{"compound": "unsupported 6-cation-layer HfO2 (-111) slab cleaved from the monoclinic P21/c phase", "system": "lanthanum doping in the second cation plane, 2 La in place of Hf plus 1 O vacancy per 44 Å², bare surfaces", "method": "r²SCAN+rVV10", "remark": "not checked against measurements; includes a move of the O vacancy to the surface", "minimum La–oxygen vacancy separation [Å]": 4.69, "average change in bond vectors far from the dopants [Å]": 0.03}